According to PET-OMAD-S (machine-learned potential), LiCaSb (space group I4/mmm, no. 139) has an arithmetic mean of the Voigt and Reuss shear moduli of 21.61 GPa, a modulus of elasticity (Hill average) of 53.75 GPa, an elastic tensor component C11 of 72.48 GPa, an elastic tensor component C12 of 25.11 GPa, an elastic tensor component C13 of 11.91 GPa and an elastic tensor component C33 of 72.19 GPa.
At the PET-OMat-S (machine-learned potential) level, InNaRb2Cl4 (space group P2/m, no. 10) shows an arithmetic mean of the Voigt and Reuss shear moduli of 7.87 GPa, a modulus of elasticity (Hill average) of 20.29 GPa, an isotropic Poisson ratio (VRH) of 0.289, a polycrystalline longitudinal sound velocity of 3.061 km s⁻¹, a S-wave velocity of the polycrystalline material of 1.668 km s⁻¹ and a Debye temperature from elastic constants of 172.6 K.
According to PET-OMat-S (machine-learned potential), RhKSe2 (space group P-3m1, no. 164) has an arithmetic mean of the Voigt and Reuss shear moduli of 28.59 GPa, a modulus of elasticity (Hill average) of 72.43 GPa, an elastic tensor component C11 of 104.0 GPa, an elastic tensor component C12 of 32.69 GPa, an elastic tensor component C13 of 30.61 GPa and an elastic tensor component C33 of 75.24 GPa.
According to MACE-MPA-0 (machine-learned potential), Al4CuAg (space group P4/mmm, no. 123) has an arithmetic mean of the Voigt and Reuss shear moduli of 37.56 GPa, a modulus of elasticity (Hill average) of 98.60 GPa, an elastic tensor component C11 of 137.8 GPa, an elastic tensor component C12 of 56.07 GPa, an elastic tensor component C13 of 70.34 GPa and an elastic tensor component C33 of 120.5 GPa.
At the GGA-PBEsol level, Pb5Sn3Ir4 (space group P-43m, no. 215) shows an arithmetic mean of the Voigt and Reuss shear moduli of 29.88 GPa, a modulus of elasticity (Hill average) of 82.13 GPa, a highest zone-center phonon frequency of the computed cell of 153.0 cm-1, an energy relative to the composition-weighted average of IrSn2 and IrPb2 in their Fm-3m forms of 19.17 meV per atom, an isotropic Poisson ratio (VRH) of 0.374 and a polycrystalline longitudinal sound velocity of 3.380 km s⁻¹.
According to vdW-DF2, CdK2Br4 (space group C2/m, no. 12) has an arithmetic mean of the Voigt and Reuss shear moduli of 7.74 GPa, a modulus of elasticity (Hill average) of 20.14 GPa, an isotropic Poisson ratio (VRH) of 0.301, a polycrystalline longitudinal sound velocity of 2.759 km s⁻¹, a S-wave velocity of the polycrystalline material of 1.471 km s⁻¹ and a Debye temperature from elastic constants of 151.2 K.
According to HSE, Al3CuTi (space group I4mm, no. 107) has an arithmetic mean of the Voigt and Reuss shear moduli of 47.98 GPa, a modulus of elasticity (Hill average) of 125.7 GPa, an elastic tensor component C11 of 160.5 GPa, an elastic tensor component C12 of 76.48 GPa, an elastic tensor component C13 of 99.60 GPa and an elastic tensor component C33 of 121.5 GPa.
At the GGA-PBEsol level, Ba4TeSeH4 (space group Cmmm, no. 65) shows an arithmetic mean of the Voigt and Reuss shear moduli of 17.35 GPa, a modulus of elasticity (Hill average) of 44.74 GPa, a highest zone-center phonon frequency of the computed cell of 869.3 cm-1, an energy relative to the composition-weighted average of Ba2TeH2 and Ba2SeH2 in their I4/mmm forms of 10.98 meV per atom, an isotropic Poisson ratio (VRH) of 0.289 and a polycrystalline longitudinal sound velocity of 3.370 km s⁻¹.
At the PET-OMAD-S (machine-learned potential) level, In3NPAs (space group Imm2, no. 44) shows an arithmetic mean of the Voigt and Reuss shear moduli of 30.39 GPa, a modulus of elasticity (Hill average) of 80.38 GPa, an isotropic Poisson ratio (VRH) of 0.323, a theoretical Vickers hardness (H_v, empirical model) of 4.589 GPa, a polycrystalline longitudinal sound velocity of 4.506 km s⁻¹ and a S-wave velocity of the polycrystalline material of 2.306 km s⁻¹.
At the GGA-PBEsol level, SnScRbBr6 (space group P312, no. 149) shows an arithmetic mean of the Voigt and Reuss shear moduli of 3.73 GPa, a modulus of elasticity (Hill average) of 10.11 GPa, an elastic tensor component C11 of 24.21 GPa, an elastic tensor component C12 of 17.19 GPa and an elastic tensor component C13 of 8.83 GPa.
According to PET-MAD-S 1.6+D3(BJ) (machine-learned potential), NaZnCl3 (space group Cmc21) has an arithmetic mean of the Voigt and Reuss shear moduli of 6.43 GPa, a modulus of elasticity (Hill average) of 17.33 GPa and an isotropic Poisson ratio (VRH) of 0.348.
According to rVV10, H2AlBr5 (space group P1, no. 1) has an arithmetic mean of the Voigt and Reuss shear moduli of 5.61 GPa, a modulus of elasticity (Hill average) of 13.98 GPa and an isotropic Poisson ratio (VRH) of 0.245.
According to MACE-MPA-0 (machine-learned potential), Sc3SnO (space group Pm-3m) has an arithmetic mean of the Voigt and Reuss shear moduli of 49.23 GPa, a modulus of elasticity (Hill average) of 127.0 GPa, an elastic tensor component C11 of 153.4 GPa, an elastic tensor component C12 of 74.27 GPa, an elastic tensor component C44 of 56.99 GPa and an isotropic Poisson ratio (VRH) of 0.290.
According to PET-OMat-S (machine-learned potential), Zr2Y4C5N (space group Cm, no. 8) has an arithmetic mean of the Voigt and Reuss shear moduli of 88.90 GPa, a modulus of elasticity (Hill average) of 223.4 GPa, a highest zone-center phonon frequency of the computed cell of 551.8 cm-1, an energy relative to the composition-weighted average of Y2ZrN3 and Y2ZrC3 in their P-3m1 forms of 2.893 meV per atom, an isotropic Poisson ratio (VRH) of 0.257 and a polycrystalline longitudinal sound velocity of 6.913 km s⁻¹.
According to PET-OMAD-S (machine-learned potential), MoSi (space group P4/nmm) has an arithmetic mean of the Voigt and Reuss shear moduli of 129.9 GPa, a modulus of elasticity (Hill average) of 323.0 GPa, an elastic tensor component C11 of 309.0 GPa, an elastic tensor component C12 of 172.7 GPa, an elastic tensor component C13 of 134.5 GPa and an elastic tensor component C33 of 384.2 GPa.
At the PET-OMAD-S (machine-learned potential) level, MgSrGe (space group Pnma, no. 62) shows an arithmetic mean of the Voigt and Reuss shear moduli of 31.60 GPa, a modulus of elasticity (Hill average) of 75.21 GPa, an isotropic Poisson ratio (VRH) of 0.190, a polycrystalline longitudinal sound velocity of 4.507 km s⁻¹, a S-wave velocity of the polycrystalline material of 2.787 km s⁻¹ and a Debye temperature from elastic constants of 312.5 K.